First-principles data

[r2SCAN] Ni2CuIn in No. 139: interband part of Im ε(ω) at a photon energy of 3 eV = 10, interband part of Im ε(ω) at a photon energy of 5 eV = 8.7
[r2SCAN+rVV10] antimony pentafluoride in No. 15: B/G = 1.81, longitudinal elastic wave velocity (v_l) = 2.92 km/s, transverse elastic wave velocity v_t = 1.65 km/s, average elastic wave velocity v_m = 1.83 km/s, Debye temp. = 228 K, minimum lattice contribution to the thermal conductivity = 0.60 W/m·K
[r2SCAN] LaCo2B2N in No. 139: worst-axis ρ_0λ = 30.0 ×10⁻¹⁶ Ω m²
[r2SCAN] Y4Mg5In in No. 12: stiffness coefficient c44 = 15.8 GPa, stiffness coefficient c55 = 40.5 GPa, stiffness coefficient c66 = 43.8 GPa, stiffness coefficient c15 = 17.8 GPa, stiffness coefficient c25 = -11.8 GPa, stiffness coefficient c35 = -2.7 GPa
[r2SCAN] Ni7Sn2GeAs2 in I4/mmm: formation energy per atom = -0.2 eV/atom
[r2SCAN+rVV10] C11H10O2 in No. 2: DOS effective mass m_d* of the conduction band = 11 mₑ, effective density of states in the conduction band at 300 K = 8.8e+20 per cm³, E_CB2 − E_CB1 = 0.08 eV, hole eff. mass = 6.2 mₑ, DOS effective mass m*_DOS (holes) = 11 mₑ, valence-band effective DOS at 300 K = 9.3e+20 per cm³
[r2SCAN+rVV10] CsCe2CuSeS3 in No. 63: electric field gradient V_zz at Cs = 4.81 ×10²¹ V/m², quadrupole asymmetry parameter for cesium = 0.77, Cs quadrupolar coupling constant C_Q (absolute value) = 0.399 MHz, Cs NQR frequency ν_NQR (highest line) = 0.080 MHz, electric field gradient V_zz at Cu = -1.95 ×10²¹ V/m², quadrupole asymmetry parameter for copper = 0.03
[r2SCAN] HfCo6Ge6 in No. 191: electron occupation of the 4p subshell per germanium atom = 2.9, DOS-weighted average of E − E_F over occupied Ge 4p states = -4.43 eV
[r2SCAN] MgV4GaC2 in P-6m2: average volume per atom = 12 Å³ per atom
[r2SCAN + spin-orbit coupling] CsBC2F8 in No. 11: spin-splitting energy ΔE (VB) = 0.00 meV, α (VB spin splitting) = 0.00 eV Å, conduction-electron spin splitting = 0.00 meV, spin-splitting strength α in the conduction band = 0.00 eV Å
[r2SCAN] Zr3Pt in No. 63: DOS at the Fermi level (SOC included) = 1.01 per eV per atom, atomisation energy per atom including spin-orbit effects = 6.09 eV/atom
[r2SCAN] YPt2In in No. 38: reflectance (λ = 450 nm) = 51 %, reflectance (λ = 550 nm) = 53 %, reflectance (λ = 633 nm) = 60 %, reflectance (λ = 650 nm) = 61 %